rev-vdW-DF2 run on reaction 2 MoCl4(g) + 8/3 NH3(g) → Mo2N(s) + 5/6 N2(g) + 8 HCl(g) (remark: this method missed its lab check, putting depositions too far uphill) finished: electronic energy change of the reaction, ΔE = 2.04 eV, Gibbs free energy change at 200 °C for gaseous reactants and products each at 1 bar = -1.01 eV, Gibbs free energy change at 300 °C for gaseous reactants and products each at 1 bar = -1.48 eV, Gibbs free energy change at 400 °C for gaseous reactants and products each at 1 bar = -1.96 eV
RPBE on rescaled r²SCAN geometries run on dinickel silicide [Pnma, No. 62], sulfur trapped by the silicon vacancy, S coordinated by 9 Ni (remark: not checked against measurements; the small cell strains the interstitial, raising its energy) finished: vacancy trapping energy of interstitial sulfur neglecting zero-point energy (positive when trapping is favorable) = 3.94 eV, S–vacancy binding energy (relative to interstitial S, positive for attraction, with r2SCAN ZPE correction) = 3.95 eV